| Compound | Symmetry | Case | Theory | Result |
|---|---|---|---|---|
| trigonal Ba<sub>3</sub>Au<sub>2</sub>Zn<sub>2</sub>As<sub>4</sub> | No. 164 | +3% strain applied along the [1-100] axis | r²SCAN | V/N 27 Å^3/atom |
| cubic K<sub>2</sub>TiF<sub>6</sub> | No. 225 | - | HSE06 | calculated band gap 7.3 eV |
| WSi | P4/nmm | +2% uniaxial strain along [100], other dimensions held | LDA | softest optical mode frequency at q = 0 (negative if unstable) 165.1 cm^-1 |
| orthorhombic W<sub>2</sub>CuRh | No. 25 | - | r²SCAN | ρ 15.60 g/cm³; average nearest-neighbor distance 2.676 Å; length of lattice vector a 2.705 Å; unit-cell parameter b 4.378 Å; unit cell dimension c 4.801 Å; average distance from the Cu site to its 12 nearest neighbors 2.711 Å |